DFT results

Compound	Space group	System	measured	Method	Result
Sc3Se	Cmcm	-	-	r²SCAN	density 4.17 g/cm³; energy above competing phases 25 meV/atom; cohesive energy 4.55 eV/atom; states at Fermi level 0.60 per eV per atom
BaZnPb	P63/mmc	-	-	vdW-DF3-opt2	density 6.99 g/cm³; energy above competing phases 16 meV/atom; states at Fermi level 0.16 per eV per atom
LaCoN3	P21/c	-	-	r²SCAN	density 5.24 g/cm³; energy above competing phases 177 meV/atom; cohesive energy 5.07 eV/atom
TiGeO4	P-421m	-	-	r²SCAN	density 5.17 g/cm³; energy above competing phases 49 meV/atom; cohesive energy 5.84 eV/atom
Y2PtGe	Amm2	-	-	r²SCAN	density 8.16 g/cm³; energy above competing phases 15 meV/atom; cohesive energy 5.63 eV/atom; states at Fermi level 0.41 per eV per atom
Ti2PTe2	R-3m	-	-	r2SCAN+rVV10	density 5.73 g/cm³; energy above competing phases -12 meV/atom; cohesive energy 4.72 eV/atom; states at Fermi level 0.40 per eV per atom
LiYMgTeO6	P21	no spin	-	r²SCAN	density 5.06 g/cm³; cohesive energy 5.13 eV/atom
CaLa4Mo2O12	C2/m	-	-	r2SCAN+U	density 5.65 g/cm³
Bi2Ge2S5	P-3m1	-	-	r2SCAN+rVV10	density 5.75 g/cm³; energy above competing phases 85 meV/atom; cohesive energy 3.48 eV/atom
Ca3N	P63/mcm	-	-	r2SCAN+rVV10	density 1.91 g/cm³; energy above competing phases 28 meV/atom; cohesive energy 3.53 eV/atom; states at Fermi level 0.46 per eV per atom
ZnTe	-	-	density 5.636 g/cm³ (zincblende), cohesive energy 109 kcal/mol (ZnS type, atomization enthalpy at 298 K, thermochemical cycle)	r²SCAN	density 5.61 g/cm³; energy above competing phases -402 meV/atom; cohesive energy 2.44 eV/atom
In2Ti2O7	C2/m	-	-	r²SCAN	density 4.82 g/cm³; energy above competing phases 33 meV/atom; cohesive energy 5.70 eV/atom